| Crystal | Method | Minimum distance across the interface d_min [Å] | Interfacial dipole energy [eV] |
|---|---|---|---|
| c-BN (110) with a monoclinic MoO2 (10-1) overlayer | r2SCAN+rVV10 | 1.46 | -0.13 |